Task: estimate the PBEsol result for YNi₂Zn₃ (P6/mmm) (wavelength: 633, thickness: 10).
Answer: ⟨σ_abs⟩/V over the 700–1350 nm band for a small sphere in H₂O 5.3 μm² per μm³ and mean interband contribution to Im ε between 800 and 2500 nm 27.1

Q: What does r2SCAN give for Zr₂MoRu (Fm-3m) (wavelength: 633, thickness: 10)?
A: The ⟨σ_abs⟩/V over the 700–1350 nm band for a small sphere in H₂O is 5.7 μm² per μm³ and the mean interband contribution to Im ε between 800 and 2500 nm is 32.8.

Q: What does r2SCAN give for Sr₂Pt₂Cd (Immm)?
A: The ⟨σ_abs⟩/V over the 700–1350 nm band for a small sphere in H₂O is 10.0 μm² per μm³ and the ⟨σ_abs⟩/V over the 400–700 nm band for a small sphere in H₂O is 21.1 μm² per μm³.

Task: estimate the r2SCAN result for KNi2In9 (P6/mmm).
Answer: ⟨σ_abs⟩/V over the 700–1350 nm band for a small sphere in H₂O 3.0 μm² per μm³ and ⟨σ_abs⟩/V over the 400–700 nm band for a small sphere in H₂O 11.7 μm² per μm³

Q: What does r2SCAN give for CaIn6Sn2 (Fmmm)?
A: The ⟨σ_abs⟩/V over the 700–1350 nm band for a small sphere in H₂O is 1.5 μm² per μm³ and the ⟨σ_abs⟩/V over the 400–700 nm band for a small sphere in H₂O is 7.8 μm² per μm³.

Q: What does r2SCAN give for Zr₅Ag₄ (I4/mmm)?
A: The ⟨σ_abs⟩/V over the 700–1350 nm band for a small sphere in H₂O is 5.2 μm² per μm³ and the ⟨σ_abs⟩/V over the 400–700 nm band for a small sphere in H₂O is 13.2 μm² per μm³.

Q: What does r2SCAN give for AgSn₅As₃P (R3m)?
A: The ⟨σ_abs⟩/V over the 700–1350 nm band for a small sphere in H₂O is 3.2 μm² per μm³ and the ⟨σ_abs⟩/V over the 400–700 nm band for a small sphere in H₂O is 7.7 μm² per μm³.

Q: What does r2SCAN give for LuMgPd₂ (Fm-3m)?
A: The ⟨σ_abs⟩/V over the 700–1350 nm band for a small sphere in H₂O is 1.6 μm² per μm³ and the ⟨σ_abs⟩/V over the 400–700 nm band for a small sphere in H₂O is 43.0 μm² per μm³.

Task: estimate the r2SCAN+rVV10 result for YC (C2/m).
Answer: ⟨σ_abs⟩/V over the 700–1350 nm band for a small sphere in H₂O 9.1 μm² per μm³ and ⟨σ_abs⟩/V over the 400–700 nm band for a small sphere in H₂O 28.9 μm² per μm³

Task: estimate the r2SCAN result for Pd₅AgSe (P4/mmm).
Answer: ⟨σ_abs⟩/V over the 700–1350 nm band for a small sphere in H₂O 4.7 μm² per μm³ and ⟨σ_abs⟩/V over the 400–700 nm band for a small sphere in H₂O 17.8 μm² per μm³

Q: What does r2SCAN give for MoNiSi (Cmcm)?
A: The ⟨σ_abs⟩/V over the 700–1350 nm band for a small sphere in H₂O is 3.6 μm² per μm³ and the ⟨σ_abs⟩/V over the 400–700 nm band for a small sphere in H₂O is 12.2 μm² per μm³.

Q: What does r2SCAN give for PdAg4Cd2In2 (Fmmm)?
A: The ⟨σ_abs⟩/V over the 700–1350 nm band for a small sphere in H₂O is 2.6 μm² per μm³ and the ⟨σ_abs⟩/V over the 400–700 nm band for a small sphere in H₂O is 18.5 μm² per μm³.

Task: estimate the r2SCAN result for ScPdGa (Pnma).
Answer: ⟨σ_abs⟩/V over the 700–1350 nm band for a small sphere in H₂O 7.2 μm² per μm³ and ⟨σ_abs⟩/V over the 400–700 nm band for a small sphere in H₂O 19.6 μm² per μm³

Task: estimate the r2SCAN result for YThSe2 (R-3m).
Answer: ⟨σ_abs⟩/V over the 700–1350 nm band for a small sphere in H₂O 5.4 μm² per μm³ and ⟨σ_abs⟩/V over the 400–700 nm band for a small sphere in H₂O 43.8 μm² per μm³

Q: What does r2SCAN give for Mg₂Cu (Pnma) (wavelength: 633, thickness: 10)?
A: The ⟨σ_abs⟩/V over the 700–1350 nm band for a small sphere in H₂O is 1.4 μm² per μm³ and the mean interband contribution to Im ε between 800 and 2500 nm is 56.0.

Task: estimate the r2SCAN result for ReAl (P4/nmm).
Answer: ⟨σ_abs⟩/V over the 700–1350 nm band for a small sphere in H₂O 2.2 μm² per μm³ and ⟨σ_abs⟩/V over the 400–700 nm band for a small sphere in H₂O 4.8 μm² per μm³

Task: estimate the PBEsol result for RhPdSi (P-62m) (wavelength: 633, thickness: 10).
Answer: ⟨σ_abs⟩/V over the 700–1350 nm band for a small sphere in H₂O 5.9 μm² per μm³ and mean interband contribution to Im ε between 800 and 2500 nm 36.9

Task: estimate the r2SCAN result for L12 ScIr₃ (Pm-3m).
Answer: ⟨σ_abs⟩/V over the 700–1350 nm band for a small sphere in H₂O 2.8 μm² per μm³ and ⟨σ_abs⟩/V over the 400–700 nm band for a small sphere in H₂O 14.3 μm² per μm³

Task: estimate the r2SCAN result for LuPdIn (P-62m).
Answer: ⟨σ_abs⟩/V over the 700–1350 nm band for a small sphere in H₂O 5.7 μm² per μm³ and ⟨σ_abs⟩/V over the 400–700 nm band for a small sphere in H₂O 18.6 μm² per μm³

Q: What does r2SCAN give for Nb₂MoSn (P4₂/mmc)?
A: The ⟨σ_abs⟩/V over the 700–1350 nm band for a small sphere in H₂O is 3.6 μm² per μm³ and the ⟨σ_abs⟩/V over the 400–700 nm band for a small sphere in H₂O is 9.5 μm² per μm³.

Q: What does r2SCAN give for Sr₂Mg₂Rh (P2₁/m)?
A: The ⟨σ_abs⟩/V over the 700–1350 nm band for a small sphere in H₂O is 7.8 μm² per μm³ and the ⟨σ_abs⟩/V over the 400–700 nm band for a small sphere in H₂O is 36.7 μm² per μm³.

Q: What does r2SCAN give for K₂BaMgPt (P4/nmm)?
A: The ⟨σ_abs⟩/V over the 700–1350 nm band for a small sphere in H₂O is 13.2 μm² per μm³ and the ⟨σ_abs⟩/V over the 400–700 nm band for a small sphere in H₂O is 54.4 μm² per μm³.

Q: What does r2SCAN give for V-phase Sc₂AlSi₂?
A: The ⟨σ_abs⟩/V over the 700–1350 nm band for a small sphere in H₂O is 4.8 μm² per μm³ and the ⟨σ_abs⟩/V over the 400–700 nm band for a small sphere in H₂O is 10.8 μm² per μm³.

Task: estimate the r2SCAN+rVV10 result for Pt₂Al (Pnma).
Answer: ⟨σ_abs⟩/V over the 700–1350 nm band for a small sphere in H₂O 4.2 μm² per μm³ and ⟨σ_abs⟩/V over the 400–700 nm band for a small sphere in H₂O 15.7 μm² per μm³